NiAgB₂F₈ in P3̄m1 / LDA+U / magnetization M 0.1 μB per atom
Ca₅Mn₅O₁₃ in P4/m / PBEsol+DMFT (remark: not the ground state) / largest paramagnetic-state d-shell local moment at long times 3.806 μ_B / maximum equal-time d-shell moment 3.910 μ_B
MgCd3S4 in P21/m / HSE06 / calculated energy gap 1.6 eV
Ti3MoSi4 in Pmmm / SOGGA / electronic DOS in a window of about ±0.2 eV centered on the Fermi energy 0.591 states/eV per atom
PtAg₃ in Pm3̄m, pressure: 8 GPa / PET-OMat-S (machine-learned potential) / mean atomic volume 16 Å3/atom
Sc₄Co₂PdZn in R3̄m, AFM, alternating (101̄0) planes / vdW-DF2 / magnetization M 0.0 μB per atom
InGeS3 in C2/m, at 0.5 GPa / r²SCAN+D3(BJ) (remark: doubtful) / harmonic average of the effective mass of holes over crystal directions 0.814 m_0
Cs₄MgAs₂ in R3̄m / GGA-PBEsol / enthalpy of formation -0.4 eV per atom
TiVB6 in Cm / HSE06 / θD from the mean sound velocity 1276 K
Ga₂Al₂AsSb₃ in Fmm2, Aem2-ordered / GGA-PBEsol / energy relative to the Pmm2 ordering -3.015 meV per atom
ZrW₂ in P6₃/mmc / r²SCAN / B0 221 GPa
Sr₆AgIn in I4/mmm / r²SCAN / electronic DOS in a window of about ±0.2 eV centered on the Fermi energy 0.965 states/eV per atom
BAl5N5Sb in P3m1 / r²SCAN+rVV10 / electronic DOS in a window of about ±0.4 eV centered on the Fermi energy 0.109 states/eV per atom
Fe₃Pt₂PdNi₆ in Pmm2, pressure: 10 GPa / EAM (force field) / mean atomic volume 11 Å3/atom
C4Br6 in C2/m / rVV10 / harmonic average of the effective mass of holes over crystal directions 1.430 m_0
Mn₄NiCu₅ in P3m1 / MACE-MPA-0 (machine-learned potential) (remark: not the ground state) / shear modulus (VRH average) 43.70 GPa / Hill Young's modulus EH 112.5 GPa / elastic stiffness c11 133.9 GPa / elastic stiffness c12 59.61 GPa / elastic stiffness c13 47.78 GPa / elastic stiffness c33 227.4 GPa
CaIr₅ in P6/mmm, at the lattice parameters of CaCo₅ / PBEsol+SOC / calculated energy gap 0.0 eV
TaCu₂ in Fd3̄m, biaxial ε∥ = +1.6%, (110) plane / r²SCAN / electronic DOS in a window of about ±0.2 eV centered on the Fermi energy 1.755 states/eV per atom / total energy per atom referenced to zero strain 4.868 meV per atom / mean in-plane stress (negative in compression) 3.701 GPa
ScBi3Al2O9 in C2/m, on the lattice of ScBi3Fe2O9 / HISS / calculated energy gap 3.1 eV
Mn4CoPtNi4 in P4/m, +1% biaxial strain in the (001) plane / HSE06 (remark: not the ground state) / magnetization M 2.1 μB per atom
CsNa4Cl5 in Immm / HSE06 / calculated energy gap 5.9 eV
C₃H₆S in P2₁/c, pressure: 1.5 GPa / r²SCAN+D3(BJ) (remark: without LO-TO splitting) / highest optical phonon frequency at Γ 3133 cm^-1
Ca₂LiIn₃Al₄ in P4̄m2 / MACE-MPA-0 (machine-learned potential) / shear modulus (VRH average) 13.72 GPa / Hill Young's modulus EH 37.14 GPa / elastic stiffness c11 60.41 GPa / elastic stiffness c12 29.19 GPa / elastic stiffness c13 31.35 GPa / elastic stiffness c33 78.90 GPa
GaAl₄As₄Sb in Imm2, biaxial ε∥ = +1.5%, (001) plane / HSE06 / longest As bond length in the first coordination shell 2.495 Å / (001) out-of-plane strain -1.504 %
Ag2CuAl in P4/mmm, on the lattice of Ni2CuAl / r²SCAN / elastic stiffness c13 444.4 GPa / elastic stiffness c33 462.2 GPa / elastic stiffness c44 217.8 GPa / VRH Poisson's ratio 0.400 / polycrystalline longitudinal elastic wave velocity vl 7.188 km s⁻¹ / aggregate shear-wave velocity VS 2.932 km s⁻¹
Mn₄GaGe₃ in R3 / r²SCAN / mean atomic volume 14 Å3/atom
BaNi₂Ga in P6₃/mmc / GGA-PBEsol / elastic stiffness c33 101.7 GPa / elastic stiffness c44 10.95 GPa / VRH Poisson's ratio 0.333 / polycrystalline longitudinal elastic wave velocity vl 3.955 km s⁻¹ / aggregate shear-wave velocity VS 1.980 km s⁻¹ / θD from the mean sound velocity 242.8 K
AgCu₂AsSe₄ in P4̄2m / LDA / reflectance (589 nm) 51.56 % / refractive index at 589 nm 3.023 / extinction coefficient κ (λ = 589 nm) 2.963 / refractive index at 193 nm 1.730 / extinction coefficient κ (λ = 193 nm) 2.228
CrCu₄ in I4/m / PBEsol+DMFT / largest paramagnetic-state d-shell local moment at long times 3.958 μ_B / maximum equal-time d-shell moment 4.098 μ_B
Ni6AlGaSi4 in P6/mmm / r²SCAN+rVV10 / enthalpy of formation -0.5 eV per atom
Cr₂CN in Ama2 / PET-OMat-S (machine-learned potential) / enthalpy of formation -0.3 eV per atom
Sn₂GePb in P6̄m2, (101̄0) plane strained biaxially by +1.6%, remaining dimensions unchanged / GGA-PBEsol / electronic DOS in a window of about ±0.2 eV centered on the Fermi energy 0.204 states/eV per atom / total energy per atom referenced to zero strain 4.462 meV per atom / mean in-plane stress (negative in compression) 1.444 GPa